Computed values

magnesium zinc sulfide MgZn2S3 in Cmc21 by DFT-HSE06 → calculated band gap 3.83 eV
cobalt zinc nitride Co2Zn2N in P4/mmm by DFT-PBEsol → formation energy 0.05 eV/atom
Cs6RbSiAs7S15 in P-1 by an optimally tuned hybrid with spin-orbit coupling → calculated band gap 3.05 eV
ScSb2 in P4/nmm by r2SCAN+rVV10 → volume 26.1 Å³/atom
D022 VNi3 in I4/mmm by DFT-r2SCAN → shear modulus 110 GPa, Young's modulus 287 GPa
bismuth rhodium telluride BiRhTe in P3m1 by r2SCAN+D4 → density 9.92 g/cm³, states at Fermi level 0.696 per eV per atom; vs experiment: BiRhTe (pyrite type): density 10.61 g/cm³ (298 K, X-ray density)
Rb2Ir3O8 in C2/m by DFT-r2SCAN → formation energy -1.11 eV/atom
Sm3SbO7 in Cmcm by DFT-HSE06 (remark: 4f levels left out) → calculated band gap 4.56 eV
magnesium nickel scandium telluride MgNiSc2Te4 in Fd-3m by r2SCAN+rVV10 → formation energy -1.02 eV/atom
cesium dysprosium cadmium sulfide CsDyCdS3 in Cmcm by r2SCAN+rVV10 → volume 28.1 Å³/atom
La3Bi5O8I4Br4 in Cmm2 by r2SCAN+rVV10 → bulk modulus 37 GPa
Ni-Pd-Au compound Ni11Pd6Au4 in C2/m by DFT-r2SCAN (remark: the magnetic order is undecided) → largest atomic moment 0.91 μB, magnetisation 0.41 T, size of the spin polarisation at Fermi level 67 %, lead of parallel spins over the best other order 3 meV per magnetic atom
actinium in Fm-3m, NSP calculation by DFT-r2SCAN → volume 46.2 Å³/atom
KHf7NbC2N8 in Pm by DFT-r2SCAN → calculated band gap 0.00 eV
titanium tungsten carbide TiW4C5 in P63/mmc, (10-12) surface by DFT-r2SCAN → work function 4.97 eV
lithium strontium bismuth telluride LiSr4BiTe3 in Pmmn, (001) surface by DFT-r2SCAN → ionization energy 4.32 eV